With PBEsol, we obtain for FeNi2Au (R-3m, No. 166) (+0.75% (0001) biaxial strain) a mean atomic volume of 13 A^3/atom.
Calculations on TbPtC2 (Amm2, No. 38) (-1% uniaxial strain parallel to [100]) with PBEsol yield a unit cell dimension a of 3.557 angstrom, a unit-cell parameter b of 4.702 angstrom, a unit cell dimension c of 6.431 angstrom, a density of 11.67 g/cm^3, a mean nearest-neighbour distance of 1.881 angstrom and a distance from carbon to the closest atom in its first coordination shell of 1.374 angstrom.
With r²SCAN, we obtain for Zn2Ga2N2SO (Pm, No. 6) an effective mass of electrons of 0.16 m_e.
Calculations on MnRu2Zn (Fm-3m, No. 225) with r²SCAN (remark: not the ground state; doubtful) yield a density of states within about 0.2 eV of the Fermi energy of 0.786 states/eV per atom, a mean Fermi velocity ⟨v_F⟩ of 3.720 10⁵ m/s, a spin polarisation near the Fermi level of 26.92 %, a Hill shear modulus of 84.01 GPa, a modulus of elasticity (Hill average) of 220.3 GPa and a C11 of 245.4 GPa.
With MVS, we obtain for Ca2Ta2O7 (Fd-3m, No. 227) (-0.5% uniaxial strain parallel to [110]) an effective mass of electrons of 0.72 m_e.
With BEEF-vdW, we obtain for Rh7Al (Fm-3m, No. 225) a mean atomic volume of 14 A^3/atom.
Measurements on Xe (solid, Fm-3m) find a bulk modulus of 3.65 GPa (0 K, from data up to 2 GPa, piston displacement). With rev-vdW-DF2, we obtain for Xe (Fm-3m, No. 225) a bulk modulus K of 3 GPa.
Calculations on C5H3I2N (Fmm2, No. 42) (-0.75% uniaxial strain parallel to [100]) with HSE06+D3 yield a calculated VBM–CBM gap of 4.1 eV.
With r²SCAN, we obtain for Cd4MgS3Te2 (Cm, No. 8) a mean atomic volume of 29 A^3/atom.
With PBEsol, we obtain for Sc6IrCo5 (Cmmm, No. 65) (+3% uniaxial strain parallel to [001]) a unit cell dimension a of 4.340 angstrom, a unit-cell parameter b of 13.00 angstrom, a unit cell dimension c of 6.371 angstrom, a density of 6.989 g/cm^3, a mean nearest-neighbour distance of 2.671 angstrom and a distance from scandium to the closest atom in its first coordination shell of 2.665 angstrom.
With PBEsol, we obtain for SrAg2Sn2 (P4/nmm) an enthalpy of formation of -0.4 eV per atom.
With r2SCAN+rVV10, we obtain for W2MoTiTe8 (P3m1) an enthalpy of formation of -0.3 eV per atom.